DFT results

With PET-OMat-S (machine-learned potential), we obtain for Cs2CrS2 [Ibam] a heat of formation of -0.9 eV per atom.
Calculations on monoclinic ordered Sr0.6Ca0.4O [C2/m] with DFT (PBE) (remark: doubtful: it includes the strain energy of another functional's geometry) yield a heat of formation of -2.9 eV per atom.
With PET-OMat-S (machine-learned potential), we obtain for orthorhombic PbSi2C3 [Imm2] a heat of formation of 0.4 eV per atom.
With SevenNet-0 (machine-learned potential), we obtain for trigonal MoW2 [P-3m1] a heat of formation of 0.0 eV per atom.
With SevenNet-0 (machine-learned potential), we obtain for a nanosheet of orthorhombic Nb2NiS5 [Cmcm] (1 layer) (remark: doubtful: it includes the strain energy of another functional's geometry) a heat of formation of -0.9 eV per atom.
With r2SCAN meta-GGA, we obtain for NaCl-type BiLu a heat of formation of -0.9 eV per atom.
Calculations on orthorhombic ordered Sn0.25Si0.25Ge0.5 [Pmn2_1] with r2SCAN meta-GGA yield a heat of formation of 0.1 eV per atom.
With vdW-DF-C09, we obtain for Hf2ZrS4TeSe [Cm] a heat of formation of -1.6 eV per atom.
With DFT (PBEsol), we obtain for TaWMo2 [Cmm2] (remark: doubtful: it includes the strain energy of another functional's geometry) a heat of formation of -0.1 eV per atom.
With DFT-LDA, we obtain for cubic ordered Ba0.5Sr0.5Zr0.5Ti0.5O3 [F-43m] (remark: doubtful: it includes the strain energy of another functional's geometry) a heat of formation of -3.6 eV per atom.
With DFT-LDA, we obtain for orthorhombic NbHfTa4C6 [Cmmm] (remark: doubtful: it includes the strain energy of another functional's geometry) a heat of formation of -0.7 eV per atom.
Calculations on monoclinic WReS4 [Pm] with DFT-LDA (remark: doubtful: it includes the strain energy of another functional's geometry) yield a heat of formation of -0.7 eV per atom.
With PET-OMat-S (machine-learned potential), we obtain for monoclinic Nb5TaCN2 [Cm] a heat of formation of -0.8 eV per atom.
Calculations on WC-type ZrTe with PET-OMAD-S (machine-learned potential) yield a heat of formation of -1.0 eV per atom.
With PBE+D3(BJ), we obtain for a nanosheet of monoclinic SnMo3Te8 [Pm] (1 layer) a heat of formation of -0.1 eV per atom.
Calculations on tetragonal ordered CsTlBr0.5Cl2.5 [I4mm] with MACE-MPA-0 (machine-learned potential) yield a heat of formation of -1.4 eV per atom.
Calculations on tetragonal CuCo2 [I4/mmm] with r2SCAN meta-GGA (remark: doubtful: it includes the strain energy of another functional's geometry) yield a heat of formation of 0.1 eV per atom.
Calculations on monoclinic Nb6C5 with DFT (PBEsol) (remark: doubtful: it includes the strain energy of another functional's geometry) yield a heat of formation of -0.7 eV per atom.
With r2SCAN+D3(BJ), we obtain for chalcopyrite SnBeP2 a heat of formation of -0.3 eV per atom.
With PET-OMAD-S (machine-learned potential), we obtain for cubic ordered BeSe0.75S0.25 [P-43m] a heat of formation of -0.9 eV per atom.
Calculations on triclinic Al3ScGa4O12 [P1] with r2SCAN+rVV10 yield a heat of formation of -2.8 eV per atom.
With r2SCAN meta-GGA, we obtain for Sn2S3Se [Ima2] (remark: doubtful: it includes the strain energy of another functional's geometry) a heat of formation of -0.5 eV per atom.
With PET-OMat-S (machine-learned potential), we obtain for a nanosheet of rhombohedral GeSb2SeTe3 [R3m] (1 layer) (remark: doubtful: it includes the strain energy of another functional's geometry) a heat of formation of -0.1 eV per atom.
Calculations on trigonal In2NAs [P3m1] with MACE-MPA-0 (machine-learned potential) yield a heat of formation of 0.1 eV per atom.
With DFT-LDA, we obtain for a sheet of Mn2SeTe [P4mm] (1 layer) (remark: doubtful: it includes the strain energy of another functional's geometry) a heat of formation of 0.1 eV per atom.
Calculations on Janus SnSSe [P3m1] with rev-vdW-DF2 yield a heat of formation of -0.4 eV per atom.
With PBE+D3(BJ), we obtain for orthorhombic AlMg3BS6 [Pmn2_1] (remark: doubtful: it includes the strain energy of another functional's geometry) a heat of formation of -1.2 eV per atom.
Calculations on orthorhombic TiNb3O8 [Cmmm] with DFT (PBE) yield a heat of formation of -2.6 eV per atom.
With DFT (PBEsol), we obtain for monoclinic ordered Ge0.5Si0.5O2 [P2_1] a heat of formation of -2.2 eV per atom.
Calculations on trigonal AlGa2As3 [P3m1] with SCAN (remark: doubtful: it includes the strain energy of another functional's geometry) yield a heat of formation of -0.4 eV per atom.
Calculations on orthorhombic GePb3C3Sn [Pmm2] with MACE-MPA-0 (machine-learned potential) yield a heat of formation of 1.0 eV per atom.
With MACE-MPA-0 (machine-learned potential), we obtain for rhombohedral ordered Sn0.5Ge0.5 [R-3m] a heat of formation of 0.0 eV per atom.